Computed values

Formula	Space group	Case	Functional	Result
In2N4ScY	Fmmm	+3% uniaxial strain along [010]	PBE	longest distance from N to its first shell of neighbours 2.590 Å; mean transverse strain -0.768 %
AlBN2	Pmm2	at 1.5 GPa	r2SCAN+rVV10	longest distance from N to its first shell of neighbours 1.554 Å; change in volume -3.733 %
GaAlNP	Pmm2	+0.5% uniaxial strain along [100]	PBE	longest distance from N to its first shell of neighbours 2.094 Å; mean transverse strain -0.140 %
CNNb2	Pmm2	+2% biaxial strain in the (100) plane	PBE	longest distance from N to its first shell of neighbours 2.293 Å; strain normal to the (100) plane -0.586 %